Computed values

According to harmonic transition-state theory on optB88-vdW//rev-vdW-DF2, the reaction CH3NCH2* → CH3NCH* + H* on Al/Rh-terminated RhAl(110) (remark: the same calculation in rev-vdW-DF2 missed its lab check on barriers) has a log10 of the forward rate constant in s⁻¹ at 200 °C of 10.6, a log10 of the forward rate constant in s⁻¹ at 300 °C of 11.0, a log10 of the forward rate constant in s⁻¹ at 400 °C of 11.4, a lg(k_rev/s⁻¹) at 300 °C, site-normalised, unit coverages of 7.3 and a log10 γ at 300 °C, γ = reaction probability per gas-surface collision of 0.0.